DFT results

DFT (PBE) run on Tc in Fm-3m, (001) surface, 3.9 Å film finished: mean distance to the nearest neighbour = 2.482 Å, distance between the film's outermost nuclei = 1.555 Å, shortest distance between two atoms = 2.482 Å
DFT (PBE) run on chalcopyrite copper indium diselenide(110) surface, 6.2 Å thick finished: mean distance to the nearest neighbour = 2.436 Å, distance between the film's outermost nuclei = 4.577 Å, shortest distance between two atoms = 2.358 Å
DFT (PBE) run on orthorhombic TaWN2(010) surface in #26, 17.5 Å thick finished: mean distance to the nearest neighbour = 2.182 Å, distance between the film's outermost nuclei = 15.81 Å, shortest distance between two atoms = 2.100 Å
DFT (PBEsol) run on rhombohedral Y2Ni2BiSb(11-20) surface in #160, 4.5 Å thick finished: mean distance to the nearest neighbour = 2.531 Å, distance between the film's outermost nuclei = 2.558 Å, shortest distance between two atoms = 2.457 Å
DFT (PBE) run on rhombohedral TiTa2NbC4(11-20) surface in #160, 7.9 Å thick finished: mean distance to the nearest neighbour = 2.128 Å, distance between the film's outermost nuclei = 6.350 Å, shortest distance between two atoms = 2.047 Å
DFT (r2SCAN) run on zinc-blende magnesium selenide(110) surface in #216, 6.3 Å thick finished: mean distance to the nearest neighbour = 2.512 Å, distance between the film's outermost nuclei = 4.415 Å, shortest distance between two atoms = 2.488 Å
DFT (PBE) run on rhombohedral ordered CdS0.5Se0.5(11-20) surface in #160, 6.4 Å thick finished: mean distance to the nearest neighbour = 2.546 Å, distance between the film's outermost nuclei = 4.739 Å, shortest distance between two atoms = 2.489 Å
DFT (LDA) run on tetragonal TlGaSe2 (thallium gallium diselenide) in #140, (100) surface plane, 15.6 Å thick finished: mean distance to the nearest neighbour = 2.603 Å, distance between the film's outermost nuclei = 14.26 Å, shortest distance between two atoms = 2.390 Å
DFT (LDA) run on trigonal ordered AlAs0.5P0.5(11-20) surface in #156, 9.8 Å thick finished: mean distance to the nearest neighbour = 2.362 Å, distance between the film's outermost nuclei = 8.405 Å, shortest distance between two atoms = 2.285 Å
DFT (PBE) run on orthorhombic IrMoO5(010) surface in #38, 9.8 Å thick finished: mean distance to the nearest neighbour = 1.881 Å, distance between the film's outermost nuclei = 8.821 Å, shortest distance between two atoms = 1.771 Å
DFT (PBEsol) run on TiRuO4 in Cmmm, (010) surface, 9.9 Å film finished: mean distance to the nearest neighbour = 1.900 Å, distance between the film's outermost nuclei = 9.039 Å, shortest distance between two atoms = 1.808 Å
DFT (PBEsol) run on YScInN3 in Imm2, (010) surface, 7.0 Å film finished: mean distance to the nearest neighbour = 2.271 Å, distance between the film's outermost nuclei = 4.674 Å, shortest distance between two atoms = 2.214 Å